According to GGA-PBEsol, trigonal MoTa₃W₂ [P3m1, no. 156] has a formation enthalpy of -0.08 eV per atom.